layered hexagonal (held flat) AlN with Mg on 16.7% of the cation sites and Si on 16.7% of the cation sites, clamped to the wurtzite phase's (0001) plane at +3% biaxial strain, one quasi-random Al32Mg8Si8N48 cell
functional: r2SCAN+rVV10
mean Bader net atomic charge on aluminum: 2.52 e
mean Bader net atomic charge on magnesium: 1.70 e
mean Bader net atomic charge on silicon: 3.16 e
mean Bader net atomic charge on nitrogen: -2.50 e